DFT results

r2SCAN+rVV10 with HSE06 band edges gives scheelite calcium tungstate (101) with a tetragonal Nb$_{3}$Si$_{2}$(100) overlayer (remark: this method failed a lab check: a barrier's change between two metals on one substrate) an E$_{c}$ − E$_{F}$ at the interface of 0.597 eV and an E$_{F}$ − E$_{v}$ at the interface of 4.98 eV.

the RPA on formation and cohesion (on r2SCAN's orbitals) predicts that 413 MAX phase AlTi$_{4}$N$_{3}$ has an atomisation energy per atom within the random phase approximation (RPA) of 5.99 eV per atom.

r2SCAN+rVV10 gives hexagonal tantalum disulfide (0001)/delafossite cuprous chromite (11-20) a shortest film–substrate distance of 2.48 Å and an interface dipole of 1.69 eV.

r2SCAN gives La$_{9}$In$_{3}$O$_{2}$ (P-3m1) a calculated density of 6.70 g cm⁻³, a decomposition energy (negative if stable) of 59 meV/atom, an atomization energy per atom of 4.64 eV per atom and a Fermi-level density of states of 0.69 per eV per atom.